Mg2Sn5 (P4/mbm, tetragonal), lead replacing tin (site 1 of 2), 5% Pb doping / HSE06 (remark: doubtful) / density of states N(E) averaged over approximately E_F ± 0.4 eV 0.419 states/eV per atom
PTaTi2 (Cmcm, orthorhombic) / rev-vdW-DF2 (remark: doubtful: it includes the strain energy of another functional's geometry) / ΔE_f -0.81 eV atom⁻¹
Ba3Nb2O9Sc (P-3m1, trigonal), cesium replacing barium (site 2 of 2), 1 of 6 replaced / rev-vdW-DF2 / density of states N(E) averaged over approximately E_F ± 0.4 eV 0.161 states/eV per atom
Hf3V2Se9Te (P3m1) / rVV10 / unit-cell parameter a 3.708 Å / c-axis lattice parameter 30.82 Å
K2Pd3Te4 (Fmmm), (001) surface, 20.2 Å film / optB88-vdW / surface energy σ 0.20 J/m²
S2Se6TaW3 (Pmm2, orthorhombic), neutral antisite tungsten on the sulfur sublattice, 24 atoms/cell / rVV10 / density of states N(E) averaged over approximately E_F ± 0.4 eV 0.128 states/eV per atom
SrLaGaO4 (strontium lanthanum gallate) (I4mm, tetragonal), (100) surface plane, film thickness 7.7 Å / HSE12 / EA 1.30 eV
RbCo3O6 (C2/m), (010) surface, 4.2 Å film / HSE06 (remark: doubtful) / EA 5.30 eV
CuOSSc(101) surface (P4/nmm, tetragonal), film thickness 13.2 Å / sX-LDA (remark: doubtful: it includes the strain energy of another functional's geometry) / surface energy σ 0.62 J/m²
mitrofanovite Pt3Te4(11-20) surface, film thickness 10.0 Å / r2SCAN / work function Φ 4.87 eV
Mg2Pb3S3Se2(11-20) surface (R3m, rhombohedral), film thickness 6.0 Å / AM05 (remark: doubtful: it includes the strain energy of another functional's geometry) / surface energy σ 0.62 J/m²
As5Ga2In4Sb (P1, triclinic), neutral arsenic vacancy (site 1 of 5), 24-atom supercell, elemental reference states / r2SCAN / ΔE_f 2.68 eV
Cs2Se4TlV (I-42m, tetragonal) / HSE06 / mean atomic volume 36.7 Å3/atom
In3Ga3S2Se4 (P3m1), As substituting for Se (site 1 of 4), 1 in 12 / r2SCAN+D3(BJ) / unit-cell parameter a 3.835 Å / c-axis lattice parameter 24.20 Å / doped-site bond distance d_avg, averaged over the 3 nearest neighbours 2.563 Å / lattice volume change on a per-atom basis -0.753 %
Cl6MoRb (R-3m, rhombohedral) / optPBE-vdW / density of states N(E) averaged over approximately E_F ± 0.4 eV 0.510 states/eV per atom / spin polarisation in the vicinity of the Fermi level 81.06 % / max. atomic spin moment m_s 0.845 μB
PdRu4Ti5(110) surface (P4/mmm, tetragonal), film thickness 8.7 Å / r2SCAN / density of states N(E) averaged over approximately E_F ± 0.2 eV 0.633 states/eV per atom
AgBa2IrN (P4/mmm, tetragonal), carbon replacing nitrogen, 1 of 6 replaced / r2SCAN / ΔE_sub 1.35 eV
PuIr3B2 (P6/mmm), Pd substituting for Ir, 1 in 18 / PBEsol (remark: doubtful) / ΔE_sub 0.59 eV
CdSeTeZn (I212121, orthorhombic), neutral tellurium vacancy (site 1 of 2), 32 atoms/cell / SG4 / theoretical max. energy gap near E_F 1.166 eV / theoretical energy gap between occupied and unoccupied states 1.166 eV
16H polytype of CdI2 (P63mc), sheet, 2 layers / HSE12s / IP 7.07 eV
RbClF (I4/mmm), (001) surface, 9.2 Å film / rSCAN / EA 2.45 eV
K2PdS2(010) surface (Cmc21, orthorhombic), film thickness 5.7 Å / r2SCAN / theoretical minimum direct band gap 1.717 eV
Zr4VN4 (I4/m) / PBEsol / density of states N(E) averaged over approximately E_F ± 0.2 eV 0.396 states/eV per atom
AlGa2InP4 (P3m1, trigonal), neutral antisite phosphorus on the aluminum sublattice, 32 atoms/cell / OFR2 / theoretical energy gap between occupied and unoccupied states 0.000 eV
MgPd8(100) surface (I4/mmm, tetragonal), film thickness 16.5 Å / PBEsol / work function Φ 4.79 eV
Ge4MoRu(010) surface (P21/m, monoclinic), film thickness 7.0 Å / BEEF-vdW / density of states N(E) averaged over approximately E_F ± 0.2 eV 0.396 states/eV per atom
AlCaGaZn2(100) surface (Imm2, orthorhombic), film thickness 6.1 Å / r2SCAN+rVV10 / work function Φ 3.83 eV
RuSeSn(100) surface (P21/c, monoclinic), film thickness 11.8 Å / r2SCAN+SOC (remark: doubtful: the gap is so narrow that the bands may be crossed or inverted) / theoretical minimum direct band gap 0.148 eV
Nb5Te4 (I4/m) / r2SCAN / unit-cell parameter a 10.37 Å / c-axis lattice parameter 3.714 Å; vs measured: a = 10.231, c = 3.719 Å (Ti5Te4 type)
CdMg2Te4Zn (Amm2, orthorhombic), indium replacing cadmium, 1 of 4 replaced / HSE06 / ΔE_sub 1.30 eV
S3SnTeW(010) surface (Imm2, orthorhombic), film thickness 8.7 Å / PET-OMAD-S (machine-learned potential) / surface energy σ 0.17 J/m²
CdZnTe2 (P3m1) / EV93 / theoretical max. energy gap near E_F 1.255 eV / theoretical energy gap between occupied and unoccupied states 1.255 eV